{"formula": "rhombohedral CsClF2", "sg": "No. 166", "xc": "HSE06", "calculated minimum direct energy gap [eV]": 5.72, "density [g/cm3]": 2.76, "ΔE vs. competing phases [meV per atom]": -77}